First-principles data

We ran DFT (PBEsol) on Al<sub>3</sub>Ru<sub>3</sub>Ti<sub>2</sub> (space group P-4m2) and found that its near-Fermi-level density of states (DOS, window half-width ≈ 0.2 eV) is 0.501 states/eV per atom.
We ran r²SCAN+rVV10 on Al<sub>2</sub>Ti<sub>4</sub>CN (space group P-3m1) ((0001) biaxial strain, ε<sub>∥</sub> = -1.5%, ε<sub>⊥</sub> = 0) and found that its near-Fermi-level density of states (DOS, window half-width ≈ 0.2 eV) is 0.411 states/eV per atom.
When CuIn3 (space group P63/mmc) is calculated with r²SCAN+D3(BJ), the near-Fermi-level density of states (DOS, window half-width ≈ 0.2 eV) is 0.370 states/eV per atom.
When CsCl-type LaHg (space group Pm-3m) is calculated with PBE+D3, the near-Fermi-level density of states (DOS, window half-width ≈ 0.2 eV) is 1.408 states/eV per atom and the average Fermi velocity is 3.385 10⁵ m/s.
When titanium disulfide (space group P-3m1) ((0001) biaxial strain, ε<sub>∥</sub> = +1.5%, ε<sub>⊥</sub> = 0) is calculated with r2SCAN meta-GGA (remark: doubtful), the near-Fermi-level density of states (DOS, window half-width ≈ 0.2 eV) is 0.067 states/eV per atom.
We ran DFT (PBE) on CoFe<sub>3</sub>B<sub>4</sub> (space group Pm) (under uniaxial strain of +1% in the [001] direction) and found that its near-Fermi-level density of states (DOS, window half-width ≈ 0.2 eV) is 0.683 states/eV per atom, its spin polarization around the Fermi energy is -69.86 %, its maximum spin magnetic moment on a single atom is 1.330 μ_B, its strain-induced change in total energy is 0.533 meV per atom and its uniaxial normal stress (compression negative) is 2.292 GPa.
We ran WC on MoTiCN (space group R3m) and found that its near-Fermi-level density of states (DOS, window half-width ≈ 0.2 eV) is 0.396 states/eV per atom and its average Fermi velocity is 5.173 10⁵ m/s.
We ran DFT-LDA on Sn2Si3 (space group Imm2) and found that its near-Fermi-level density of states (DOS, window half-width ≈ 0.2 eV) is 0.045 states/eV per atom.
We ran DFT-LDA on NiMnP (space group P-62m) ((0001) biaxial strain, ε<sub>∥</sub> = -3.6%, ε<sub>⊥</sub> = 0) and found that its near-Fermi-level density of states (DOS, window half-width ≈ 0.2 eV) is 0.839 states/eV per atom, its maximum spin magnetic moment on a single atom is 0.001 μ_B, its strain-induced change in total energy is 19.51 meV per atom and its mean in-plane stress σ<sub>∥</sub> (positive = tensile) is -12.46 GPa.
We ran DFT (PBEsol) on CoRuMo<sub>4</sub> (space group R-3m) (3 GPa) and found that its near-Fermi-level density of states (DOS, window half-width ≈ 0.2 eV) is 1.329 states/eV per atom.
When Tl<sub>2</sub>V<sub>3</sub>La<sub>3</sub>C<sub>2</sub> (space group P-4m2) (in the unit cell of Sc<sub>3</sub>V<sub>3</sub>Tl<sub>2</sub>C<sub>2</sub>) is calculated with DFT (PBE) (remark: doubtful), the near-Fermi-level density of states (DOS, window half-width ≈ 0.2 eV) is 0.588 states/eV per atom, the spin polarization around the Fermi energy is 18.99 % and the maximum spin magnetic moment on a single atom is 1.147 μ_B.
When TaBiSe<sub>4</sub> (space group P2/m) is calculated with DFT-LDA, the near-Fermi-level density of states (DOS, window half-width ≈ 0.2 eV) is 0.168 states/eV per atom.
We ran DFT (PBE) on lutetium nickel borocarbide (space group I4/mmm) (biaxial ε<sub>∥</sub> = +3%, (001) plane) and found that its near-Fermi-level density of states (DOS, window half-width ≈ 0.2 eV) is 0.446 states/eV per atom.
We ran DFT (PBE) on In2GaAlSe6 (space group R3) (+1% uniaxial strain along [0001]) (remark: doubtful) and found that its near-Fermi-level density of states (DOS, window half-width ≈ 0.2 eV) is 0.019 states/eV per atom.
We ran TPSS on Co<sub>3</sub>Fe (space group Pmm2) and found that its near-Fermi-level density of states (DOS, window half-width ≈ 0.2 eV) is 1.051 states/eV per atom, its average Fermi velocity is 2.344 10⁵ m/s, its spin polarization around the Fermi energy is -65.79 % and its maximum spin magnetic moment on a single atom is 2.431 μ_B.
When TaRuIrCo (space group Pmmm) (+3.6% uniaxial strain along [010]) is calculated with TPSS, the near-Fermi-level density of states (DOS, window half-width ≈ 0.2 eV) is 0.864 states/eV per atom and the average Fermi velocity is 3.770 10⁵ m/s.
We ran r2SCAN meta-GGA on L21 AlCo<sub>2</sub>Cr and found that its near-Fermi-level density of states (DOS, window half-width ≈ 0.2 eV) is 0.598 states/eV per atom, its average Fermi velocity is 2.095 10⁵ m/s, its spin polarization around the Fermi energy is 94.77 % and its maximum spin magnetic moment on a single atom is 1.614 μ_B.
We ran PW91 on MoW<sub>2</sub>TaN<sub>4</sub> (space group Amm2) and found that its near-Fermi-level density of states (DOS, window half-width ≈ 0.2 eV) is 0.445 states/eV per atom.
When Sn<sub>2</sub>Ag (space group P6/mmm) (2 GPa) is calculated with r2SCAN meta-GGA, the near-Fermi-level density of states (DOS, window half-width ≈ 0.2 eV) is 0.352 states/eV per atom.
We ran r²SCAN+SOC on ordered W<sub>0.5</sub>Mo<sub>0.5</sub>Ru<sub>3</sub> (space group P-6m2) ((0001) biaxial strain, ε<sub>∥</sub> = +3%, ε<sub>⊥</sub> = 0) and found that its near-Fermi-level density of states (DOS, window half-width ≈ 0.2 eV) is 1.047 states/eV per atom.
When NbZr<sub>2</sub>N<sub>3</sub> (space group I4/mmm) (under uniaxial strain of +1.5% in the [001] direction) is calculated with WC, the near-Fermi-level density of states (DOS, window half-width ≈ 0.2 eV) is 0.403 states/eV per atom.
When AlB2-type scandium diboride (12 GPa) is calculated with DFT-LDA, the near-Fermi-level density of states (DOS, window half-width ≈ 0.2 eV) is 0.291 states/eV per atom and the average Fermi velocity is 6.204 10⁵ m/s.
When Sn<sub>2</sub>NiCu<sub>3</sub>Ag<sub>2</sub> (space group Pm) (biaxial ε<sub>∥</sub> = +1.5%, (100) plane) is calculated with WC, the near-Fermi-level density of states (DOS, window half-width ≈ 0.2 eV) is 0.388 states/eV per atom.
We ran DFT-LDA on IrMo<sub>3</sub> (space group Pmm2) and found that its near-Fermi-level density of states (DOS, window half-width ≈ 0.2 eV) is 1.034 states/eV per atom and its average Fermi velocity is 3.661 10⁵ m/s.
We ran DFT-LDA on Ga<sub>2</sub>InAsSb<sub>2</sub> (space group P3m1) (+0.75% [0001]/[1-100] shear strain) and found that its near-Fermi-level density of states (DOS, window half-width ≈ 0.2 eV) is 0.077 states/eV per atom, its strain-induced change in total energy is 0.132 meV per atom and its τ is 0.201 GPa.
We ran DFT (PBE) on ordered NiSi<sub>0.25</sub>Ge<sub>0.75</sub> (space group Pm) (biaxial ε<sub>∥</sub> = +2.4%, (010) plane) and found that its near-Fermi-level density of states (DOS, window half-width ≈ 0.2 eV) is 0.351 states/eV per atom and its mean in-plane stress σ<sub>∥</sub> (positive = tensile) is 1.879 GPa.
When PdMg (space group Pm-3m) (in the unit cell of MgAg) is calculated with DFT (PBE), the near-Fermi-level density of states (DOS, window half-width ≈ 0.2 eV) is 0.469 states/eV per atom.
When ordered PtIn<sub>1.5</sub>Ga<sub>0.5</sub> (space group P-4m2) (under uniaxial strain of +2% in the [100] direction) is calculated with DFT (PBE), the near-Fermi-level density of states (DOS, window half-width ≈ 0.2 eV) is 0.413 states/eV per atom, the strain-induced change in total energy is 1.437 meV per atom and the uniaxial normal stress (compression negative) is 1.145 GPa.
When NiPdB<sub>2</sub> (space group Pmn2<sub>1</sub>) is calculated with AM05, the near-Fermi-level density of states (DOS, window half-width ≈ 0.2 eV) is 0.379 states/eV per atom.
We ran DFT (PBEsol) on ScHfFe4 (space group F-43m) and found that its near-Fermi-level density of states (DOS, window half-width ≈ 0.2 eV) is 0.798 states/eV per atom, its spin polarization around the Fermi energy is 19.50 % and its maximum spin magnetic moment on a single atom is 1.662 μ_B.
When BiVTe4 (space group P-6m2) is calculated with r2SCAN meta-GGA, the near-Fermi-level density of states (DOS, window half-width ≈ 0.2 eV) is 0.464 states/eV per atom, the spin polarization around the Fermi energy is 21.35 % and the maximum spin magnetic moment on a single atom is 1.346 μ_B.
We ran DFT (PBEsol) on niobium phosphide (space group P-6m2) (in the unit cell of MoP) and found that its near-Fermi-level density of states (DOS, window half-width ≈ 0.2 eV) is 0.288 states/eV per atom and its average Fermi velocity is 3.695 10⁵ m/s.